Simulation summary

transition-state theory on optB88-vdW//r²SCAN+rVV10 predicts that Mo(CO)6 adsorbed on a full inhibitor layer of butyl(dimethylamino)dimethylsilane (bound by SiMe2(nBu)(NMe2) → SiC8H20N* + ½ H2; 2.0 per nm²) on bare tungsten(110) (1.48 nm² surface unit cell) (remark: not checked against measurements; it binds more strongly between the inhibitors; with estimated vibrations) has an Arrhenius activation energy for molecular desorption (250 °C) of 0.61 eV, a log10 of the rate coefficient for molecular desorption in s⁻¹ at 150 °C of 9.1, a log10 of the rate coefficient for molecular desorption in s⁻¹ at 250 °C of 10.5 and a log10 of the rate coefficient for molecular desorption in s⁻¹ at 350 °C of 11.4. HISS gives an O vacancy with added 2 H near the interface of HfO2 on Si(001) (0.3 Å into the amorphous HfO2 from interface 1, the upper (001) face of Si against HfO2) (remark: one site in one model; a lower structure may be missing; the passivant doesn't stay bonded at the defect; its depth differs with its charge; not checked against measurements) a total binding energy with respect to 2 isolated H atoms (positive = stable), with the charge state held at +2 of 6.66 eV.